First-principles data

Crystal  Symmetry  Method  net magnetic moment μ [μB per atom]
Sr<sub>3</sub>Co<sub>2</sub>O<sub>5</sub>Br<sub>2</sub>  Cmce, no. 64  r2SCAN+U+rVV10  0.00
Sr<sub>2</sub>CaSe  P4/nmm, no. 129  GGA-PBEsol  0.09